DFT results

HSE gives Pb on In's site in bixbyite In2O3 [Ia-3] (C2-symmetric In site, charge +1) a Pb-O bond length (2 nearest O atoms) of 2.13 angstrom, a longitudinal force constant ΦL(Pb–O) for the 2 O atoms nearest to Pb of 8.2 eV/Å², an interatomic distance r(Pb–O) to the 3rd through 4th closest O atoms of 2.19 angstrom, a Pb–O bond-stretching force constant k (3rd–4th closest O atoms) of 5.4 eV/Å², a 5th to 6th shortest Pb–O interatomic distance of 2.21 angstrom and a radial spring constant between lead and the 5th to 6th closest oxygen atoms of 5.0 eV/Å².